{"compound": "tetragonal gallium selenide GaSe", "space_group": "No. 139", "observed": "GaSe (mixed γ-ε): smallest direct gap = 2.13 eV (single crystal, 1.5 K, at zone centre, mixed γ-ε stacking, exciton series fit)", "method": "M06-SX", "remark": "doubtful", "calculated Eg^dir [eV]": 1.941}
{"compound": "trigonal magnesium cadmium zinc sulfide MgCd₃Zn₂S₆", "space_group": "No. 156", "method": "revM06", "calculated Eg^dir [eV]": 3.929}
{"compound": "CsPdC2N2Br", "space_group": "I4/mmm", "system": "at 8 GPa", "method": "TASK", "calculated Eg^dir [eV]": 0.484}
{"compound": "orthorhombic CsPo", "space_group": "No. 55", "system": "+2% biaxial strain in the (001) plane", "method": "DD-r2SCANH", "calculated Eg^dir [eV]": 1.694}
{"compound": "rhombohedral sodium tantalum fluoride NaTaF₆", "space_group": "No. 166", "method": "AM05", "calculated Eg^dir [eV]": 6.444}
{"compound": "AlAu3O6", "space_group": "C2/m", "system": "+1% uniaxial strain along [010], other dimensions held", "method": "HLE17", "calculated Eg^dir [eV]": 1.045}
{"compound": "hexagonal chromium germanide CrGe₂", "space_group": "No. 180", "system": "on the lattice of CrSi2", "method": "HSE06", "calculated Eg^dir [eV]": 1.477}
{"compound": "hexagonal AsHInNa", "space_group": "No. 186", "method": "AM05", "calculated Eg^dir [eV]": 0.918}